When Sc2PBi (P63/mmc) (at 1 GPa) is calculated with DFT-PBEsol (remark: without LO-TO splitting), the maximum zone-center phonon frequency (no LO-TO splitting) is 345 cm⁻¹.
When Ba2SiAl (R3m) is calculated with hybrid DFT (HSE06) (remark: without LO-TO splitting), the maximum zone-center phonon frequency (no LO-TO splitting) is 410 cm⁻¹.